DFT results

amorphous phase of InGaZnO4 (270 K/ps quench), Ga atom (bonded to 5 O; to 4 O without the defect; 3.69 Å from the defect) at an O vacancy holding two H (charge 0; as two H on metals; the missing O was bonded to 1 In, 1 Ga and 2 Zn; nearest metals Ga at 1.9 Å, Zn at 2.1 Å, Zn at 3.1 Å, In at 3.3 Å and In at 3.4 Å) by r²SCAN (remark: such values missed their lab check; a learned potential made the glass; includes a lasting rearrangement of the glass) -> quadrupole interaction constant C_Q of the ⁷¹Ga nucleus 11.1 MHz, quadrupole asymmetry parameter η 0.21
a-Ga2O3, Ga atom (bonded to 4 O; 3.80 Å from the defect) at an O vacancy (charge +2; the missing O was bonded to 4 Ga; nearest metals Ga at 2.1 Å, Ga at 2.2 Å, Ga at 2.3 Å, Ga at 2.4 Å and Ga at 3.3 Å) by LAK on r2SCAN geometries (remark: such values missed their lab check; a learned potential made the glass) -> quadrupole interaction constant C_Q of the ⁷¹Ga nucleus 23.8 MHz